reaction H2* + Cl* → HCl* + H* on Sc/Si-terminated ScSi(010) (axes c < a < b)
functional: optB88-vdW//rev-vdW-DF2
remark: the same calculation in rev-vdW-DF2 missed its lab check; freeing the products takes more than this barrier; probably too high; no saddle, and the path may rise further; a reactant or product has no intact minimum
energy of the proposed path's top above the separately adsorbed reactants: 2.05 eV

surface step CoCl2* + H* → CoCl* + HCl* on the Co/Si-terminated CoSi(100) surface at a preadsorbed H coverage of 15.4 nm⁻², 1.17 nm² cell
functional: optB88-vdW//rev-vdW-DF2
remark: the same calculation in rev-vdW-DF2 missed its lab check on clean surfaces' barriers; no saddle, and the path may rise further
energy of the proposed path's top above the separately adsorbed reactants: 1.46 eV

elementary step MoO2I2* + Zn* ⟶ MoO2I* + ZnI* on Zn-precovered Mo(110) at 14.3 Zn per nm², 1.12 nm² cell
functional: RPBE//rev-vdW-DF2
remark: an adsorbed state may be short-lived; it may split as it lands; no saddle, as the path falls straight to the products; the top lies below the separated reactants or products
energy of the proposed path's top above the separately adsorbed reactants: -0.24 eV

the reaction Al(C2H5)3Cl* + RuCl3* → Al(C2H5)2Cl* + Ru(C2H5)Cl3* on Al/Ru-terminated RuAl(110)
functional: r²SCAN+rVV10//rev-vdW-DF2
remark: the same calculation in rev-vdW-DF2 missed its lab check; a bond is so stretched that an adsorbate may be little more than its pieces; the barrier may be far too high, as the path may not begin at the reactant's lowest pose; no saddle, as the path falls straight to the products; the slab's lower magnetic state isn't used
energy of the proposed path's top above the separately adsorbed reactants: 0.33 eV

the reaction MoO2Cl2* + SiI3* → MoO2Cl* + SiClI3* on Si-terminated Mo5Si3(110)
functional: RPBE//rev-vdW-DF2
remark: close to its periodic image, so may depend on the cell's size; the barrier may be far too high, as the top wasn't joined to the reactant; no saddle, as the path falls straight to the products
energy of the proposed path's top above the separately adsorbed reactants: 0.08 eV